* La3Ag3Sb4 (space group I-43d): r2SCAN+rVV10 formation energy -0.91 eV/atom
* Rb2TeCl4 (space group I4/mmm): r2SCAN+rVV10 formation energy -1.61 eV/atom
* CsNi25Sn5Te10 (space group #83): r2SCAN+rVV10 formation energy -0.09 eV/atom
* Tl4TiS4 (space group P-1): r2SCAN+rVV10 formation energy -0.82 eV/atom
* HgCdBe3Se5 (space group #20): r2SCAN+rVV10 formation energy -0.71 eV/atom
* Mg16Hf15CrB64 (space group #191): r2SCAN meta-GGA formation energy -0.57 eV/atom
* LiCrF6 (space group #33): r2SCAN+U+rVV10 formation energy -2.52 eV/atom
* Ca3MgGa6O12(O2) (space group #160): HSE06 hybrid DFT formation energy -2.22 eV/atom
* NaNi2AlO6 (space group P2/m): r2SCAN+U+rVV10 formation energy -1.58 eV/atom
* TiCl2F2 (space group #88): r2SCAN meta-GGA formation energy -2.73 eV/atom
* MgPd6In5 (space group #65): r2SCAN meta-GGA formation energy -0.62 eV/atom
* Pd6InBi11 (space group Pmm2): r2SCAN meta-GGA formation energy -0.22 eV/atom
* Sr3CaO4 (space group Pm-3m): r2SCAN+rVV10 formation energy -3.07 eV/atom
* Cu3Zr8N8S6 (space group #166): r2SCAN meta-GGA formation energy -1.60 eV/atom
* Cr2GeSb4O13 (space group #9): r2SCAN+U formation energy -1.74 eV/atom
* LiNiSn (space group #62): r2SCAN meta-GGA formation energy -0.29 eV/atom
* Li2Pt3Cu2 (space group #72): r2SCAN meta-GGA formation energy -0.27 eV/atom
* SrNi3Rh3As4 (space group #187): DFT-LDA formation energy -0.57 eV/atom
* Li5Ga4Al11O10N10 (space group Pmc21): HSEsol formation energy -2.02 eV/atom
* Tl23Ga(P2O7)6 (space group P31m): r2SCAN meta-GGA formation energy -1.79 eV/atom
* Lu2O2(O2) (space group #12): r2SCAN meta-GGA formation energy -3.20 eV/atom
* Y8ZrN11 (space group #99): r2SCAN meta-GGA formation energy -1.69 eV/atom
* Y4GaTe3 (space group #13): r2SCAN meta-GGA formation energy -1.42 eV/atom
* MgAs2O5 (space group #2): r2SCAN meta-GGA formation energy -1.79 eV/atom
* Cd2Zr3O8 (space group #12): r2SCAN meta-GGA formation energy -2.87 eV/atom
* TaNi2Ru (space group #123): DFT (PBEsol) formation energy -0.33 eV/atom
* CdIn2SnP4 (space group I-42m): r2SCAN+rVV10 formation energy -0.26 eV/atom
* CsSc3Th2Se6 (space group #166): r2SCAN meta-GGA formation energy -1.76 eV/atom
* Cr4GaB4 (space group Pmmn): r2SCAN meta-GGA formation energy -0.32 eV/atom
* V5B2HSe (space group I4/mcm): r2SCAN meta-GGA formation energy -0.66 eV/atom
* Zn11Mn6Fe6O32 (space group #12): r2SCAN+U formation energy -1.76 eV/atom
* Si6C6H7 (space group #8): r2SCAN meta-GGA formation energy -0.20 eV/atom